Calculations on the (010) surface of BaCaCdAs2 in Cmc21 (8.8 Å film) with GW (G0W0 from PBEsol) yield a theoretical E_g of 1.32 eV.
With DFT-r2SCAN, we obtain for a neutral C monovacancy (next to 6 Nb) in C2 Nb1 Ta1 in R-3m (32-atom supercell, elemental reference states) a formation energy E_f of 0.47 eV.
Calculations on S1 Se1 Si1 in P21/c with HSE06+BSE yield a binding energy of the first direct exciton of 0.670 eV and a 589 nm refractive index with excitonic contributions included of 2.392.
Calculations on a Sc dopant on an Y site in La1 Ni4 Y2 Zn2 in C2/m (1 out of 8) with DFT-PBEsol yield a substitution energy E_sub of 0.03 eV.